First-principles data

Q: What does RPA@r2SCAN give for rhombohedral Ca₂IrB (R3m, rhombohedral)?
A: The formation energy is -0.3 eV atom⁻¹.